Computed values

We ran SevenNet-0 (machine-learned potential) on AlGaPSb (space group No. 25) and found that its shear modulus (Hill average) is 21.64 GPa, its Young's modulus (Hill average) is 57.89 GPa, its Poisson's ratio (Hill average) is 0.338, its Vickers hardness (empirical estimate) is 3.267 GPa, its longitudinal speed of sound in a polycrystal is 4.605 km/s and its transverse speed of sound in a polycrystal is 2.279 km/s.

We ran DFT (PBE) on tantalum pentoxide (space group No. 65) (under uniaxial strain of +1.5% in the [001] direction) and found that its longest distance from O to its first shell of neighbours is 2.222 Å and its mean transverse strain is -0.097 %.

We ran DFT-LDA on alpha-gallium phosphate (under biaxial strain of +3.6% in the (0001) plane) and found that its strain normal to the (0001) plane is -1.724 %.

We ran DFT-LDA on CdI2-type palladium ditelluride ((0001)-plane biaxial strain: +2%, cell clamped out of plane) and found that its density of states within about 0.2 eV of the Fermi level is 0.498 states/eV per atom.

When AuInS3 (space group No. 9) (under biaxial strain of +1.5% in the (001) plane) is calculated with DFT (PBEsol), the volume is 24 Å³/atom.

When W2Nb2SSe7 (space group No. 6) is calculated with PBE+D3(BJ), the lattice constant a is 5.777 Å, the lattice constant b is 3.339 Å, the lattice constant c is 12.54 Å, the density is 7.812 g/cm³, the mean distance to the nearest neighbour is 2.513 Å and the β of the conventional cell is 90.21 °.

We ran DFT (PBE) on ZrCS (space group No. 12) (under biaxial strain of -1% in the (001) plane) and found that its lattice constant a is 7.943 Å, its lattice constant b is 3.544 Å, its lattice constant c is 6.794 Å, its density is 5.012 g/cm³, its mean distance to the nearest neighbour is 1.916 Å and its shortest distance from Zr to its first shell of neighbours is 2.299 Å.

When TaBiSr2O6 (space group No. 123) is calculated with DFT (PBEsol), the density of states within about 0.2 eV of the Fermi level is 0.092 states/eV per atom.